First-principles data

formula & case & functional & remark & infrared intensity (per cell, field normal to the surface) [km/mol] \\
\hline
alpha-cristobalite SiO2 (101) surface carrying 4.9 × 10¹⁴ single silanols/cm² & band of the antisymmetric Mo-Cl stretch of Cl bonded to Mo (the higher in wavenumber of 2 such; one mode per cell) at the reacting site before the step O-MoCl4* + AlEt3 → O-MoEtCl3* + AlEt2Cl (earlier: MoCl5 binds at O-H and loses Cl as HCl), 1.6 nm² surface cell & rev-vdW-DF2 & not checked against measurements & 0.3 \\
clean (2 × 1) Si(001) surface & band of the rock of SiH3 bonded to Si (one mode per cell) at the reacting site after the step Si2H6(g) → Si2H5* + H* (at the two atoms of one dimer (bare Si and bare C)), 2.4 nm² surface cell & r2SCAN+rVV10 & not checked against measurements; the product may have lower forms & 7.2 \\